Computed values

beta-vanadium(V) oxide, +2.4% biaxial strain in the (001) plane | DD-r2SCANH | theoretical electronic band gap 3.08 eV [experimental value: V2O5 (phase not stated): optical gap = 2.2 eV (undoped)]
CdZrPbO5 (space group P-1, no. 2) | r²SCAN | ε_s 32.0
K3P (space group P63/mmc) | BLYP | ΔH_f -0.42 eV/atom
Sc2SbTe (space group P4/mmm, no. 123) | HSE06 | theoretical electronic band gap 0.00 eV
gallium(III) oxide (space group Ia-3, no. 206), at 1.5 GPa | HSE06 | theoretical electronic band gap 4.39 eV [experimental value: Ga2O3 (β, C2/m) at ambient pressure: band gap = 4.85 eV (approximate)]
CoB2 (space group Pmmn) | LDA (remark: doubtful: it includes the strain energy of another functional's geometry) | ΔH_f -0.18 eV/atom
BaLa2Cd (space group P4mm) | optPBE-vdW | average DOS within approximately ±0.2 eV of the Fermi level 1.364 states/eV per atom
B6AlP5As2 (space group R3m) | r²SCAN | theoretical electronic band gap 0.00 eV